aqueous cleavage of the Si-O bond of Si-OH at a corner of the cube Si8O12, whose other corners bear H (a cluster model of SiO2) by HF2⁻, explicit solvation by 3 further H2O, 1 mol dm⁻³ etchant, by an associative mechanism
functional: LC-ωPBE-D3(BJ)/SMD//B3LYP-D4
remark: this method missed its lab check
G_rel of the reactant complex (RC) at 25 °C, with the infinitely separated reactants set to zero: 26.0 kJ/mol
Gibbs free energy change at 25 °C from the separated reactants to transition state 1 (Si-F bond-forming step): 59.0 kJ/mol
relative free energy ΔG of the adduct IM1 at 25 °C (separated reactants taken as zero): 41.4 kJ/mol
ΔG(TS2, 2 H transfers) vs. separated reactants at 25 °C: 60.2 kJ/mol
ΔG of the second intermediate vs. separated reactants (adduct, 25 °C): 49.4 kJ/mol
free energy of the third transition state (Si-O bond breaking) with respect to the isolated reactants at 25 °C: 62.3 kJ/mol

aqueous oxidation of the Si-H bond of SiF3-H by peracetic acid with HF, multi-step oxidation pathway, 3 extra explicit waters, 1 mol L⁻¹ pre-associated etchant
functional: r2SCAN-D4/SMD//B3LYP-D4
remark: this method missed its lab check
G_rel of the reactant complex (RC) at 25 °C, with the infinitely separated reactants set to zero: 14.9 kJ/mol
ΔG(separated reactants → TS1) for Si-O formation with 3 H transfers at 25 °C: 21.7 kJ/mol
relative free energy ΔG of the adduct IM1 at 25 °C (separated reactants taken as zero): 18.1 kJ/mol
G_rel of the second TS (H transfer and Si–F bond formation, 25 °C, zero at the isolated reactants): 32.6 kJ/mol
ΔG of the second intermediate vs. separated reactants (adduct, 25 °C): 24.3 kJ/mol
Gibbs energy of the third transition state relative to the separated reactants (H-O forms, Si-H breaks and O-O breaks, 25 °C): 33.6 kJ/mol

the aqueous oxidation of the Si-H bond of Si(SiH3)3-H (a cluster model of silicon) by H2O2, 1 further explicit water, etchant at 1 mol/L, multistep oxidation
functional: ωB97M-V/SMD//B3LYP-D4
remark: this method missed its lab check
G_rel of the reactant complex (RC) at 25 °C, with the infinitely separated reactants set to zero: 28.4 kJ/mol
Gibbs free energy change at 25 °C from the separated reactants to transition state 1 (Si-O bond-forming step): 141.4 kJ/mol
Gibbs free energy of the intermediate (adduct) relative to the separated reactants at 25 °C: 137.6 kJ/mol
G(TS2) − G(separated reactants) at 25 °C (TS2: H–O formation, Si–H and O–O cleavage): 157.7 kJ/mol
Gibbs free energy of the product complex relative to the separated reactants at 25 °C: -378.8 kJ/mol

Si-Si bond oxidation of Si(OH)3-Si(GeH3)3 (SiGe cluster model) by HO2⁻ in aqueous solution, 3 extra explicit H2O, [etchant] = 1 M, multistep oxidation pathway
functional: ωB97M-V/C-PCM//B3LYP-D4
remark: this method missed its lab check
G_rel of the reactant complex (RC) at 25 °C, with the infinitely separated reactants set to zero: -15.2 kJ/mol
Gibbs free energy change at 25 °C from the separated reactants to transition state 1 (Si-O bond-forming step): 14.9 kJ/mol
Gibbs free energy of the intermediate (adduct) relative to the separated reactants at 25 °C: -7.9 kJ/mol
ΔG‡ of TS2 measured from the separated reactants at 25 °C (Si–O formation with Si–Si and O–O scission and 2 H transfers): 18.4 kJ/mol
Gibbs free energy of the product complex relative to the separated reactants at 25 °C: -530.0 kJ/mol

aqueous-phase germanium–silicon bond oxidation of Ge(SiH3)2(OH)-SiH3 (a model cluster for SiGe) with H2O2 as the oxidant and F⁻ present, multi-step oxidation pathway, 3 extra explicit waters, 1 mol L⁻¹ pre-associated etchant
functional: ωB97M-V/SMD//B3LYP-D4
remark: this method missed its lab check
G_rel of the reactant complex (RC) at 25 °C, with the infinitely separated reactants set to zero: 7.6 kJ/mol
Gibbs free energy change at 25 °C from the separated reactants to transition state 1 (Si-F bond-forming step): 43.0 kJ/mol
G_rel of the first intermediate (uncleaved bond) at 25 °C, referenced to the free reactants: 12.1 kJ/mol
Gibbs energy of the second reaction intermediate referenced to the infinitely separated reactants (after bond scission, with no group in its place, 25 °C): 15.4 kJ/mol
ΔG(INT3) vs. separated reactants, bond cleaved with no group replacing it, T = 25 °C: 2.0 kJ/mol
TS4 Gibbs energy ΔG referenced to the separate reactants at 25 °C (Si–F bond rupture): 51.0 kJ/mol

the aqueous oxidation of the Si-H bond of Si(SiH3)(OH)2-H (a cluster model of silicon) by H2O2 with F⁻, 3 further explicit waters, etchant at 1 mol/L, its parts already together, multistep oxidation
functional: r2SCAN-D4/SMD//B3LYP-D4
remark: this method missed its lab check
G_rel of the reactant complex (RC) at 25 °C, with the infinitely separated reactants set to zero: -4.4 kJ/mol
ΔG(separated reactants → TS1) for Si-O formation with 2 H transfers at 25 °C: 80.2 kJ/mol
Gibbs free energy of the intermediate (adduct) relative to the separated reactants at 25 °C: 30.9 kJ/mol
free energy of the second transition state with respect to the isolated reactants, H–O bond making, Si–H bond breaking, O–O bond breaking and 2 H transfers, 25 °C: 43.4 kJ/mol
Gibbs free energy of the product complex relative to the separated reactants at 25 °C: -442.6 kJ/mol

aqueous-phase Si–N bond cleavage of Si(OSiH3)2(NH2)–NHSiH3 (silicon oxynitride cluster) by HF2⁻ in the presence of NH4⁺, associative route in 1 M pre-associated etchant with 3 extra explicit solvent waters
functional: ωB97M-V/SMD//B3LYP-D4
remark: this method missed its lab check
G_rel of the reactant complex (RC) at 25 °C, with the infinitely separated reactants set to zero: 27.7 kJ/mol
Gibbs free energy change at 25 °C from the separated reactants to transition state 1 (Si-F bond-forming step): 28.9 kJ/mol
relative free energy ΔG of the adduct IM1 at 25 °C (separated reactants taken as zero): -25.0 kJ/mol
Gibbs free energy change ΔG on going from the separated reactants to the second TS (Si–F bond formation) at 25 °C: 6.9 kJ/mol
ΔG of the second intermediate vs. separated reactants (adduct, 25 °C): -25.3 kJ/mol
free energy of the H-transfer transition state TS3 relative to the isolated reactants at 25 °C: -20.5 kJ/mol

H3PO4-mediated hydrolytic cleavage of the Ge–H bond of GeH3-H in water, extra explicit H2O: 3, etchant: 1 mol/L, pathway: direct, no adduct
functional: ωB97M-V/C-PCM//B3LYP-D4
remark: this method missed its lab check
G_rel of the reactant complex (RC) at 25 °C, with the infinitely separated reactants set to zero: 39.1 kJ/mol
Gibbs free energy of activation for Ge–O bond formation, Ge–H bond cleavage and 2 H transfers at 25 °C relative to the separated reactants: 185.7 kJ/mol
Gibbs free energy of the product complex relative to the separated reactants at 25 °C: 29.2 kJ/mol

wet-etch step in which aqueous F⁻ breaks the Ga-N bond of the GaN cluster model GaCl2(H2O)-NHGa(OH)2(H2O), 3 additional explicit water molecules, 1 M etchant, pathway in which the metal first binds the incoming group
functional: LC-ωPBE-D3(BJ)/SMD//B3LYP-D4
remark: this method missed its lab check; includes the metal's uptake of water; the metal may hold too few waters; forms with a further bridge, which can be much lower, were left out
G_rel of the reactant complex (RC) at 25 °C, with the infinitely separated reactants set to zero: 9.4 kJ/mol
ΔG(separated reactants → TS1) for Ga-F formation with 2 H transfers at 25 °C: 28.1 kJ/mol
Gibbs free energy of the intermediate (bond intact, new non-water ligand on the metal) relative to the separated reactants at 25 °C: 0.5 kJ/mol
relative free energy of TS2 at 25 °C (Ga-N cleavage, separated reactants taken as zero): 60.9 kJ/mol
Gibbs free energy of the product complex relative to the separated reactants at 25 °C: -23.3 kJ/mol

oxidation of the Ge-H bond of GeH3-H by H2O2 in aqueous HF, one-step oxidation mechanism, with 3 additional explicit waters, etchant as a preformed complex at 1 M
functional: ωB97M-V/C-PCM//B3LYP-D4
remark: this method missed its lab check
G_rel of the reactant complex (RC) at 25 °C, with the infinitely separated reactants set to zero: 35.7 kJ/mol
Gibbs free energy of the product complex relative to the separated reactants at 25 °C: -342.7 kJ/mol

aqueous cleavage of the Si-O bond of SiF-O at a corner of the cube Si8O12, whose other corners bear H (a cluster model of SiO2) by F⁻, explicit solvation by 3 further H2O, 1 mol dm⁻³ etchant, by an associative mechanism
functional: ωB97M-V/C-PCM//B3LYP-D4
remark: this method missed its lab check
G_rel of the reactant complex (RC) at 25 °C, with the infinitely separated reactants set to zero: 41.5 kJ/mol
Gibbs free energy change at 25 °C from the separated reactants to transition state 1 (Si-F bond-forming step): 44.1 kJ/mol
Gibbs free energy of the intermediate (adduct) relative to the separated reactants at 25 °C: 17.3 kJ/mol
relative free energy of TS2 at 25 °C (Si-O cleavage, separated reactants taken as zero): 64.0 kJ/mol
Gibbs free energy of the product complex relative to the separated reactants at 25 °C: 1.3 kJ/mol

Mo-O hydrolysis step in acidic wet etching of MoO3 (modeled by the MoO2(OH)-OMoO2OH cluster) with aqueous H3O⁺, etchant at 1 mol/L, no additional explicit waters, hydrolysis path
functional: ωB97M-V/SMD//B3LYP-D4
remark: this method missed its lab check; includes the metal's uptake of water; the metal may hold too few waters; with so few waters the separated reactants lie too high, so the etchant seems too reactive; forms with a further bridge, which can be much lower, were left out
G_rel of the reactant complex (RC) at 25 °C, with the infinitely separated reactants set to zero: 0.9 kJ/mol
Gibbs free energy of the product complex relative to the separated reactants at 25 °C: 43.8 kJ/mol

Si-O bond scission in Si(CH3)2(OH)-OSiH3 (low-k OSG cluster model) by aqueous HF in the presence of HCl, associative route in 1 M pre-associated etchant with 3 extra explicit solvent waters
functional: LC-ωPBE-D3(BJ)/SMD//B3LYP-D4
remark: this method missed its lab check
G_rel of the reactant complex (RC) at 25 °C, with the infinitely separated reactants set to zero: 17.0 kJ/mol
Gibbs free energy of the first transition state (Si-F bond formation and H transfer) relative to the separated reactants at 25 °C: 65.0 kJ/mol
relative free energy ΔG of the adduct IM1 at 25 °C (separated reactants taken as zero): 60.2 kJ/mol
Gibbs free energy of the second transition state (H transfer) relative to the separated reactants at 25 °C: 64.3 kJ/mol
ΔG of the second intermediate vs. separated reactants (adduct, 25 °C): 62.2 kJ/mol
Gibbs free energy of the product complex relative to the separated reactants at 25 °C: 5.8 kJ/mol

aqueous cleavage of the Si-O bond of Si(OH)2-O in the ring Si(OH)2O(SiH2O)4 (a cluster model of SiO2) by H2F3⁻, explicit solvation by 3 further H2O, 1 mol dm⁻³ etchant, by an associative mechanism
functional: PBE0-D3(BJ)/SMD//B3LYP-D4
remark: this method missed its lab check
G_rel of the reactant complex (RC) at 25 °C, with the infinitely separated reactants set to zero: 5.5 kJ/mol
Gibbs free energy of the first transition state (Si-F bond formation and H transfer) relative to the separated reactants at 25 °C: 44.1 kJ/mol
Gibbs free energy of the intermediate (adduct) relative to the separated reactants at 25 °C: 28.9 kJ/mol
G(TS2) − ΣG(isolated reactants) for Si–O bond breaking with 2 H transfers at 25 °C: 40.9 kJ/mol
Gibbs free energy of the product complex relative to the separated reactants at 25 °C: -0.6 kJ/mol

aqueous oxidation of the Si-B bond of SiH2(OH)-BH3⁻ (a cluster model of boron-doped silicon) by H2O2 with F⁻, one-step oxidation mechanism, with 3 additional explicit waters, etchant as a preformed complex at 1 M
functional: PBE0-D3(BJ)/SMD//B3LYP-D4
remark: this method missed its lab check; continuum solvation is poor at so high a charge
G_rel of the reactant complex (RC) at 25 °C, with the infinitely separated reactants set to zero: 18.9 kJ/mol
TS free energy vs. isolated reactants (Si-O and B-O made, Si-B and O-O broken, with H transfer) at 25 °C: 125.6 kJ/mol
Gibbs free energy of the product complex relative to the separated reactants at 25 °C: -447.8 kJ/mol

the aqueous oxidation of the Si-Si bond of SiHF2-SiH3 (a cluster model of silicon) by H2O2 with HCl, 3 further explicit waters, etchant at 1 mol/L, its parts already together, multistep oxidation
functional: DLPNO-CCSD(T)/CBS//B3LYP-D4 plus ωB97M-V/SMD solvation
remark: this method missed its lab check
G_rel of the reactant complex (RC) at 25 °C, with the infinitely separated reactants set to zero: 22.7 kJ/mol
Gibbs free energy of the intermediate (adduct) relative to the separated reactants at 25 °C: 55.5 kJ/mol
Gibbs energy of the second transition state relative to the separated reactants (2 Si-O bonds form, Si-Si breaks, O-O breaks and H transfer, 25 °C): 78.0 kJ/mol
Gibbs free energy of the product complex relative to the separated reactants at 25 °C: -549.0 kJ/mol

NH3-mediated hydrolytic Ge–Ge scission of Ge(OH)3-GeH3, a cluster model for germanium, in water, explicit solvation by 3 further H2O, 1 mol dm⁻³ etchant, by an associative mechanism
functional: PBE0-D3(BJ)/SMD//B3LYP-D4
remark: this method missed its lab check
G_rel of the reactant complex (RC) at 25 °C, with the infinitely separated reactants set to zero: 17.1 kJ/mol
Gibbs free energy of the first transition state (Ge-O bond formation and H transfer) relative to the separated reactants at 25 °C: 44.4 kJ/mol
relative free energy ΔG of the adduct IM1 at 25 °C (separated reactants taken as zero): 38.8 kJ/mol
Gibbs energy change from the separated reactants to transition state 2 (Ge–Ge bond scission) at 25 °C: 97.9 kJ/mol
ΔG(separated reactants → Int2) at 25 °C, with the bond cleaved and a new substituent on the central atom: 91.7 kJ/mol
free energy of the H-transfer transition state TS3 relative to the isolated reactants at 25 °C: 102.8 kJ/mol

aqueous cleavage of the Si-Ge bond of Si(OH)2-Ge on an edge of a ten-atom cage cut from silicon and capped with H, as on a (100) face, with Si elsewhere (a cluster model of SiGe) by F⁻, explicit solvation by 3 further H2O, 1 mol dm⁻³ etchant, by an associative mechanism
functional: PBE0-D3(BJ)/SMD//B3LYP-D4
remark: this method missed its lab check
G_rel of the reactant complex (RC) at 25 °C, with the infinitely separated reactants set to zero: 6.6 kJ/mol
Gibbs free energy change at 25 °C from the separated reactants to transition state 1 (Si-F bond-forming step): 41.9 kJ/mol
relative free energy ΔG of the adduct IM1 at 25 °C (separated reactants taken as zero): 16.6 kJ/mol
relative free energy of TS2 at 25 °C (Si-Ge cleavage, separated reactants taken as zero): 17.6 kJ/mol
ΔG(separated reactants → Int2) at 25 °C, with the bond cleaved and a new substituent on the central atom: -3.7 kJ/mol
free energy of the H-transfer transition state TS3 relative to the isolated reactants at 25 °C: 13.2 kJ/mol

F⁻-induced Si-Ge bond rupture with NH4⁺ present in the SiH(OH)2-GeH3 cluster model of SiGe in aqueous media, associative route in 1 M pre-associated etchant with 3 extra explicit solvent waters
functional: ωB97M-V/C-PCM//B3LYP-D4
remark: this method missed its lab check
G_rel of the reactant complex (RC) at 25 °C, with the infinitely separated reactants set to zero: 12.3 kJ/mol
Gibbs free energy change at 25 °C from the separated reactants to transition state 1 (Si-F bond-forming step): 32.4 kJ/mol
relative free energy ΔG of the adduct IM1 at 25 °C (separated reactants taken as zero): 21.7 kJ/mol
relative free energy of TS2 at 25 °C (Si-Ge cleavage, separated reactants taken as zero): 27.8 kJ/mol
ΔG(separated reactants → Int2) at 25 °C, with the bond cleaved and a new substituent on the central atom: 2.4 kJ/mol
free energy of the H-transfer transition state TS3 relative to the isolated reactants at 25 °C: 11.6 kJ/mol

water attack on the Si-H bond of the SiH2(GeH3)-H cluster (model for SiGe), aided by NH3, in aqueous solution, explicit solvation by 3 further H2O, 1 mol dm⁻³ etchant, by an associative mechanism
functional: PBE0-D3(BJ)/SMD//B3LYP-D4
remark: this method missed its lab check
G_rel of the reactant complex (RC) at 25 °C, with the infinitely separated reactants set to zero: 27.9 kJ/mol
Gibbs free energy of the first transition state (Si-O bond formation and H transfer) relative to the separated reactants at 25 °C: 71.8 kJ/mol
Gibbs free energy of the intermediate (adduct) relative to the separated reactants at 25 °C: 56.5 kJ/mol
ΔG(TS2, Si–H cleavage + H transfer) vs. separated reactants at 25 °C: 85.0 kJ/mol
Gibbs free energy of the product complex relative to the separated reactants at 25 °C: -29.9 kJ/mol

Si-Si bond cleavage in SiH(SiH3)2-SiH3 (a cluster model of silicon) by HF2⁻ in aqueous solution, explicit solvation by 4 further H2O, 1 mol dm⁻³ etchant, by an associative mechanism
functional: ωB97M-V/SMD//B3LYP-D4
remark: this method missed its lab check
G_rel of the reactant complex (RC) at 25 °C, with the infinitely separated reactants set to zero: 24.1 kJ/mol
ΔG(separated reactants → TS1) for Si-F formation with 2 H transfers at 25 °C: 72.8 kJ/mol
Gibbs free energy of the intermediate (adduct) relative to the separated reactants at 25 °C: 64.4 kJ/mol
ΔG(25 °C) for separated reactants → TS2 (2 H transfers accompanying Si–Si cleavage): 120.5 kJ/mol
Gibbs free energy of the product complex relative to the separated reactants at 25 °C: -52.7 kJ/mol

solution-phase (water) hydrolytic cleavage of Ge-H in cluster GeH(SiH3)2-H representing SiGe, under acid with H3O⁺, extra explicit H2O: 3, etchant: 1 mol/L, pathway: direct, no adduct
functional: r2SCAN-D4/SMD//B3LYP-D4
remark: this method missed its lab check
G_rel of the reactant complex (RC) at 25 °C, with the infinitely separated reactants set to zero: 35.6 kJ/mol
Gibbs free energy of activation for Ge–O bond formation, Ge–H bond cleavage and 2 H transfers at 25 °C relative to the separated reactants: 137.9 kJ/mol
Gibbs free energy of the product complex relative to the separated reactants at 25 °C: 33.2 kJ/mol

SiH3-SiH3 silicon cluster model with its Si-Si bond oxidized by H2O2 in aqueous solution, one-step oxidation at an etchant concentration of 1 mol/L, without further explicit waters
functional: PBE0-D3(BJ)/SMD//B3LYP-D4
remark: this method missed its lab check
G_rel of the reactant complex (RC) at 25 °C, with the infinitely separated reactants set to zero: 21.9 kJ/mol
ΔGTS relative to separated reactants, 2 Si-O bond formations, Si-Si scission and O-O scission, 25 °C: 162.7 kJ/mol
Gibbs free energy of the product complex relative to the separated reactants at 25 °C: -464.5 kJ/mol

SnF3-NHSn(OH)3 + H2O reaction (aq, Sn–N cleavage, cluster model of oxidized Sn nitride surface), pure-water hydrolysis, 3 explicit water molecules added
functional: LC-ωPBE-D3(BJ)/SMD//B3LYP-D4
remark: this method missed its lab check; includes the metal's uptake of water; the metal may hold too few waters; forms with a further bridge, which can be much lower, were left out
G_rel of the reactant complex (RC) at 25 °C, with the infinitely separated reactants set to zero: -181.0 kJ/mol
free energy change from the separate reactants to the Sn-N bond-breaking transition state at 25 °C: -89.5 kJ/mol
Gibbs free energy of the product complex relative to the separated reactants at 25 °C: -181.0 kJ/mol